isolated slab with 8 metal-atom layers built from bulk P42/nmc ZrO2 in the (110) orientation, 2 O removed from each face of the 26 Å² slab cell with 2 F added for each one, indexed using cell edges of 3.6, 3.6 and 5.2 Å | r2SCAN on r2SCAN+rVV10 geometries (remark: not checked against measurements; the bare film is only metastable; it may have no barrier to the lower form; only metastable) | ΔE per O → 2 F exchange vs. the bare slab (HF in, H2O out, negative if favorable): -2.684 eV
isolated slab with 6 metal-atom layers built from bulk P42/nmc HfO2 in the (001) orientation, top and bottom surfaces each with 2 additional O bonded as peroxide per 25 Å² in-plane cell, indices in the 3.6 × 3.6 × 5.2 Å basis | r2SCAN on r2SCAN+rVV10 geometries (remark: not checked against measurements; the bare film is only metastable; it may have no barrier to the lower form; only metastable) | ΔE per O added as peroxide (from bare film + O2, ΔE < 0 favourable): 0.412 eV
slab model of the orthorhombic Pca21 Hf0.5Zr0.5O2 (010) surface (free-standing, 6 cation layers), polar axis: c, ordering: alternate Hf/Zr planes, surface substitution: O → NH, count on each face: 1 per 27 Å² cell | r2SCAN+rVV10 (remark: not checked against measurements; the bare film is only metastable) | formation energy per NH replacing one O of the pristine slab, using NH3 and producing H2O (negative if favorable): 1.190 eV
(0001)-cut slab of B4 (wurtzite, P63mc) AlN with 6 cationic layers and vacuum on both sides, 1 H⁺ on the negative surface balanced by as many OH⁻ on the positive surface, adsorbed in a 33 Å² (2×2) cell | LDA on r2SCAN+rVV10 geometries (remark: not checked against measurements; unsure, as the film's gap is nearly or fully closed in r2SCAN+rVV10; includes the effect of the field from its faces' net charge; the bare film is only metastable; it may have no barrier to the lower form; only metastable) | formation energy per pair of surface charges from the clean film and H2O (negative when energetically favoured): -6.320 eV
(0001)-cut slab of B4 (wurtzite, P63mc) ZnO with 6 cationic layers and vacuum on both sides, (2×2) surface cell of 36 Å², F⁻ added to the positive face and H⁺ to the negative face, 1 of each | r2SCAN+rVV10 (remark: not checked against measurements; unsure, as the film's gap is nearly or fully closed in r2SCAN+rVV10; includes the effect of the field from its faces' net charge; the bare film is only metastable) | formation energy per pair of surface charges from the clean film and HF (negative when energetically favoured): -4.030 eV
free-standing Al2O3(001) (θ parent phase, C2/m, thickness of 6 cation layers), 1 O removed per face with 2 Cl added for each, per 34 Å² cell, 2×1 periodicity, orientation indexed to a = 11.8 Å, b = 2.9 Å, c = 5.6 Å | PBEsol on r2SCAN+rVV10 geometries (remark: not checked against measurements) | ΔE per O → 2 Cl exchange vs. the bare slab (HCl in, H2O out, negative if favorable): -1.837 eV